First-principles data

Compound & System & Theory & Remark & Result \\
\hline
a free-standing (100) film of 2 cation layers cut from monoclinic (P21/c) Hf0.5Zr0.5O2 & Hf and Zr in alternate planes, bare & one-shot HSE06 on r²SCAN+rVV10 orbitals and geometries & this method missed its lab check; the k-mesh can miss a band edge & mean bulk-based ionization potential (IP) of the top and bottom surfaces 8.31 eV \\
a-SiO$_2$ with an OH site density of 4.1 sites/nm² & reaction O-H* + MoF6 → O-MoF5* + HF at a full inhibitor layer of trimethoxy(propyl)silane (bound by Si(nPr)(OMe)3 + H* → SiC5H13O2* + CH4O; 2.8 per nm²), at a gas pressure of 10 Pa, in a 1.45 nm² simulation cell & transition-state theory on r²SCAN+rVV10 & not checked against measurements; one patch of a glass that a learned potential made; the slab has a lower form; with estimated vibrations & log10 of the pre-exponential factor for the reaction from the adsorbed state in s⁻¹ at 400 °C 12.4; log10 k$_{fwd}$ (k$_{fwd}$ in s⁻¹, adsorbed reactant) at 400 °C -2.8 \\
an adlayer of atomic C on Al-terminated NiAl(100) & 1.0 nm² cell & rev-vdW-DF2 & the surface itself rearranges & work function at an adsorbate density of 9.0 nm⁻² 4.33 eV; mean Bader partial charge summed over each adsorbate, at 9.0 adsorbates per square nanometer -2.56 e \\
the reaction COOH* → CO2* + H* on Ni(111) & - & harmonic transition-state theory on rev-vdW-DF2 & this method missed its lab check on barriers & log10 k$_{fwd}$ (s⁻¹) at 200 °C 5.6; log10 k$_{fwd}$ (s⁻¹) at 300 °C 7.0; log10 k$_{fwd}$ (s⁻¹) at 400 °C 7.9; base-10 logarithm of the per-site reverse rate constant in s⁻¹ at 300 °C and unit coverages 2.7 \\